First-principles data

ferroelectric NbLiO₃ [R3c], Nb-site Pt | r²SCAN | shortest Pt–O bond length, q = +5: 1.86 Å | Pt displacement from the ideal lattice site, charge state +5: 0.16 Å | shortest Pt–O bond length, q = +4: 1.88 Å | Pt displacement from the ideal lattice site, charge state +4: 0.18 Å | shortest Pt–O bond length, q = +3: 1.87 Å | Pt displacement from the ideal lattice site, charge state +3: 0.17 Å
ZrSiO4 [I41/amd], La on Zr's site next to P on Si's site, in its lowest form at each charge | HSEsol (remark: not checked against measurements) | V_rel (q = +1, EF = VBM): 15.8 Å³ | relaxation volume in charge state +1 with the Fermi level at the conduction band minimum: 19.8 Å³
P-4m2 phase of Si₃Ge with indium substituted for 0.521% of its silicon atoms (1.9×10²⁰ dopants per cm³), ordered (non-random) alloy, ordered array of neutral dopants, site adjacent to 2 Si and 2 Ge atoms, undoped-host r2SCAN cell, site point group C2v, SOC off | LAK on r2SCAN geometries (remark: the same calculation in HSE06 missed its lab check; another form is close in energy, and other methods may prefer it) | optical hole mass with EF shifted rigidly in the undoped host bands to give the same hole count: 0.328 m_0 | unscreened intraband plasma energy ħω_p of the dopant-free host with the Fermi level rigidly shifted to the same hole density: 0.890 eV
Al₂MgO₄ spinel, Mg-site Rh | HSE06 | zero-phonon line for electron capture in charge state +1: 4.99 eV | relaxation energy for electron capture in charge state +1: 1.45 eV | mean energy of the phonons coupled to electron capture by a center of charge +1: 81 meV | lower bound on the electron–phonon coupling strength (Huang–Rhys S) for electron capture at defect charge +1: 18.0 | classical barrier height Eb for radiationless electron capture at defect charge +1: 2.16 eV | luminescence peak if a centre of charge +1 captures an electron radiatively: 3.54 eV